Calculated properties

1. the reaction Si3H8* → SiH3SiH2* + SiH3* on Ru/Si-terminated CsCl-type RuSi(110) precovered with 2.1 tmm per nm², 0.97 nm² cell, tmm: trimethylenemethane: harmonic transition-state theory on rev-vdW-DF2 (remark: this method missed its lab check on clean surfaces' barriers; the barrier may be far too high, as the path may not begin at the reactant's lowest pose; the layer rearranges into a higher form than its reference, and a lower one may exist) base-10 logarithm of the reaction probability per incident gas molecule at 300 °C, if not blocked by the layer 0.0
2. SiCl4* → SiCl3* + Cl* step on Co/Si-terminated CoSi(100) carrying 3.2 preadsorbed N,N'-dimethylacetamidinate (Me-amd) ligands per nm², 1.56 nm² cell, Me-amd: N,N'-dimethylacetamidinate: harmonic transition-state theory on optB88-vdW//rev-vdW-DF2 (remark: the same calculation in rev-vdW-DF2 missed its lab check on clean surfaces' barriers; the layer has a lower arrangement that the search missed; the barrier may be too low, as DFT didn't follow the whole path; a lower path may have been missed; any barrier to entering the layer is left out; may be too fast, as any rise to the separated fragments isn't counted) base-10 logarithm of the reaction probability per incident gas molecule at 300 °C, if not blocked by the layer -0.5